First-principles data

| formula | symmetry | system | theory | remark | result |
|---|---|---|---|---|---|
| mercury zinc sulfide (Hg2ZnS3) | P3m1 | conduction electrons | r2SCAN + spin-orbit coupling | The undoped crystal's own electrons and holes change the coefficient by 10 μV/K or more up to 10¹⁸ per cm³ at 600 K and up to 10¹⁸ at 900 K, and the second set's often at heavier doping and lower temperature too. Those values hang on the gap, and on giving electrons and holes the same relaxation time. r2SCAN usually makes a gap too narrow. HSE06 gives these bands a gap of 0.97 eV | Seebeck coefficient at 300 K and a carrier concentration of 1e+18 cm⁻³ -163 uV/K; Seebeck coefficient at 300 K and a carrier concentration of 1e+19 cm⁻³ -55 uV/K |
| InSb2S4Cl | C2/m | - | r2SCAN+rVV10 | - | ω_max 349 cm^-1; highest LO phonon frequency at Γ 347 cm^-1; arithmetic mean of the phonon frequencies 175 cm^-1; Debye temperature from the mean phonon frequency 335 K; largest phonon DOS gap 0 cm^-1; E_ZPE 32.5 meV per atom |
| GeTe2O6 | P2_1/c | conduction electrons | HSE06 + spin-orbit coupling | - | max. power factor/τ (T = 300 K) 20 ×10¹⁰ W/(m K² s); max. power factor/τ (T = 600 K) 30 ×10¹⁰ W/(m K² s); max. power factor/τ (T = 900 K) 35 ×10¹⁰ W/(m K² s) |
| AgLa3SiSe7 | P6_3 | temp. 300 K | r2SCAN | - | lattice thermal conductivity along the a axis within a single 100 nm grain 0.89 W/(m·K); lattice contribution to the thermal conductivity along b within one grain of size 100 nm 0.89 W/(m·K); κ_L ∥ c (within one 100 nm grain) 1.6 W/(m·K) |
| Ca2Cu3O5 | Cmmm | at 300 K | r2SCAN | - | phonon frequency at 50% of cumulative κ_lat (grain size 100 nm) 130 cm^-1; phonon frequency at 90% of cumulative κ_lat (grain size 100 nm) 267 cm^-1 |
| AuTe2I | Pmma | - | r2SCAN+rVV10 | - | N(E_F) including spin-orbit coupling 0.11 per eV per atom |
| thallium cadmium tin sulfide (Tl2CdSnS4) | I-42m | temp. 300 K | r2SCAN+rVV10 | - | median mean free path Λ of thermal energy carriers 3.4 nm; thermal-conductivity-weighted median phonon group velocity 1.7 km/s; median relaxation time τ of the heat carriers 1.6 ps |
| Sr2GeAsN | P2_1/m | temp. 600 K | r2SCAN | - | lattice heat conductivity 1.3 W/(m·K); k_L (no isotope scattering) 1.3 W/(m·K); lattice contribution to the thermal conductivity with 100 nm grains 1.2 W/(m·K); thermal diffusivity of the lattice 0.77 mm²/s; volumetric heat capacity at constant volume 1.71 MJ/(m³ K); heat-capacity-weighted anharmonic linewidth-to-frequency ratio in percent 4.8 |
| Mg2In | P-62m | - | r2SCAN | - | TCR at 300 K 0.35 % per K; 77 K resistivity 2.6 uOhm cm; current-weighted electron mean free path at 300 K 12 nm; τ_Drude (300 K) 9.7 fs; κ_e (Wiedemann–Franz, 300 K) 56 W/(m·K); unscreened plasma frequency 6.2 eV |
| CsMnCl3·2H2O | Pcca | - | r2SCAN+U | - | average frequency weighted by the Cs partial VDOS 49 cm^-1; average frequency weighted by the Mn partial VDOS 157 cm^-1; average frequency weighted by the O partial VDOS 378 cm^-1; average frequency weighted by the H partial VDOS 1654 cm^-1; average frequency weighted by the Cl partial VDOS 142 cm^-1 |
| iridarsenite (iridium diarsenide) | - | - | HSE06 + spin-orbit coupling | - | intrinsic Seebeck coefficient at 600 K 645 uV/K; intrinsic Seebeck coefficient at 900 K 408 uV/K |
| lanthanum copper silicide (LaCuSi) | P6_3/mmc | - | r2SCAN | - | intrinsic resistivity at 300 K 49.0 uOhm cm |
| copper indium hafnium sulfide (CuInHfS4) | Imma | conduction electrons | r2SCAN + spin-orbit coupling | The undoped crystal's own electrons and holes change the coefficient by 10 μV/K or more up to 10¹⁸ per cm³ at 600 K and up to 10¹⁹ at 900 K, and the second set's often at heavier doping and lower temperature too. Those values hang on the gap, and on giving electrons and holes the same relaxation time. r2SCAN usually makes a gap too narrow. HSE06 gives these bands a gap of 1.29 eV | Seebeck coefficient at 300 K and a carrier concentration of 1e+18 cm⁻³ -365 uV/K; Seebeck coefficient at 300 K and a carrier concentration of 1e+19 cm⁻³ -181 uV/K; Seebeck coefficient at 300 K and a carrier concentration of 1e+20 cm⁻³ -60 uV/K; Seebeck coefficient at 300 K and a carrier concentration of 1e+21 cm⁻³ -28 uV/K |
| tantalum nickel silicide (Ta3Ni2Si) | Fd-3m | - | r2SCAN | - | electron-phonon coupling parameter λ_ep 0.57; share of the total EPC constant due to the three lowest-frequency phonon branches 19 %; T_c 1.6 K; anisotropic T_c 1.6 K; McMillan superconducting critical temperature 1.8 K; Allen–Dynes T_c 1.9 K |
| Y2SiO4S | Pbcm | - | r2SCAN | - | c_V(298 K) 0.490 J/(g K) |
| zinc carbonate | Pnma | - | r2SCAN | - | rms vibrational amplitude of zinc along a single axis at T = 298 K 0.088 Å; rms vibrational amplitude of carbon along a single axis at T = 298 K 0.077 Å; rms vibrational amplitude of oxygen along a single axis at T = 298 K 0.092 Å |